NbW3 (#10) was studied in SCAN, where its N(E) within ~0.2 eV of EF equals 0.368 states/eV per atom and its mean Fermi speed equals 8.204 10⁵ m/s.
Within r2SCAN+rVV10, BiGaGe2Se5 (#156) is found to have a N(E) within ~0.2 eV of EF of 0.292 states/eV per atom.
Within GGA-PBEsol, Ir5La (#191) is found to have a N(E) within ~0.2 eV of EF of 1.307 states/eV per atom.
N5NbTi3Zr (#107) (+2.4% (001) biaxial strain) was studied in WC, where its N(E) within ~0.2 eV of EF equals 0.438 states/eV per atom.
Within r²SCAN, cubic perovskite CaO3Ru (cell parameters taken from SrRuO3) is found to have a N(E) within ~0.2 eV of EF of 0.226 states/eV per atom, a spin polarisation near the Fermi level of -69.61 % and a highest spin moment of any atom of 1.156 μB.
Within GGA-PBE, Ir3Nb (#221) is found to have a N(E) within ~0.2 eV of EF of 0.409 states/eV per atom, a mean Fermi speed of 5.956 10⁵ m/s, an isotropic shear modulus μ (Hill approximation) of 199.3 GPa, an E_VRH of 495.3 GPa, a single-crystal elastic constant C11 of 511.2 GPa and a single-crystal elastic constant C12 of 224.7 GPa.
Within r²SCAN, BC2Nb (#160) (cell parameters taken from BVC2) is found to have a N(E) within ~0.2 eV of EF of 0.088 states/eV per atom.
Within GGA-PBE, AlCu2Ni (#65) (+1.5% (010) biaxial strain) is found to have a N(E) within ~0.2 eV of EF of 0.531 states/eV per atom, a mean Fermi speed of 4.643 10⁵ m/s, a strain energy per atom of 1.077 meV atom⁻¹ and a mean in-plane stress (negative in compression) of 0.781 GPa.
Co4CuNi3 (#47) (4 GPa) was studied in r²SCAN, where its N(E) within ~0.2 eV of EF equals 0.686 states/eV per atom, its spin polarisation near the Fermi level equals -60.15 % and its highest spin moment of any atom equals 1.921 μB.
Within PBE+rVV10L, GeIr2Si (#4) (+1.5% (001) biaxial strain) (remark: doubtful) is found to have a N(E) within ~0.2 eV of EF of 0.126 states/eV per atom.
Within GGA-PBE, WMo (Cmmm) is found to have a N(E) within ~0.2 eV of EF of 0.545 states/eV per atom and a mean Fermi speed of 7.572 10⁵ m/s.
GeSiTiZr (#25) was studied in WC, where its N(E) within ~0.2 eV of EF equals 0.520 states/eV per atom and its mean Fermi speed equals 3.668 10⁵ m/s.
Within PBE+SOC, cubic perovskite BaMoO3 (Pm-3m) (+2% biaxial strain in the (110) plane) is found to have a N(E) within ~0.2 eV of EF of 0.391 states/eV per atom.
Within r²SCAN, Mo3Sb2 (#166) is found to have a N(E) within ~0.2 eV of EF of 0.659 states/eV per atom.
MoNbSi6Ti (#3) (+2.25% (001) biaxial strain) was studied in WC, where its N(E) within ~0.2 eV of EF equals 0.337 states/eV per atom.
Within GGA-PBEsol, a sheet of RuPd4AlI2 is found to have a N(E) within ~0.2 eV of EF of 0.877 states/eV per atom.
CInScTa (#186) (+0.8% (0001) biaxial strain) was studied in GGA-PBEsol, where its N(E) within ~0.2 eV of EF equals 0.276 states/eV per atom, its strain energy per atom equals 1.875 meV atom⁻¹ and its mean in-plane stress (negative in compression) equals 2.564 GPa.
NaMg4Sc (F-43m) (-2.4% uniaxial strain along [111]) was studied in GGA-PBEsol, where its N(E) within ~0.2 eV of EF equals 0.864 states/eV per atom, its strain energy per atom equals 3.433 meV atom⁻¹ and its σ_uniaxial (tensile > 0) equals -1.729 GPa.
Within GGA-PBE, Mo2Si4TiZr (#25) is found to have a N(E) within ~0.2 eV of EF of 0.558 states/eV per atom.
Hg3P2 (Pn-3m) was studied in optB86b-vdW, where its N(E) within ~0.2 eV of EF equals 0.383 states/eV per atom.
Mo3Ir (Pm-3n) was studied in GGA-PBE, where its N(E) within ~0.2 eV of EF equals 1.173 states/eV per atom.
NbSTe (#187) (cell parameters taken from ReSTe) was studied in DFT-LDA, where its N(E) within ~0.2 eV of EF equals 1.096 states/eV per atom.
AgAu2Pd (#216) (cell parameters taken from Au2NiAg) was studied in GGA-PBE, where its N(E) within ~0.2 eV of EF equals 0.292 states/eV per atom and its mean Fermi speed equals 9.369 10⁵ m/s.
Within RPBE, Sn3Zn (#194) (remark: doubtful: the k-mesh, or the interpolation on it, may be too coarse) is found to have a N(E) within ~0.2 eV of EF of 0.455 states/eV per atom.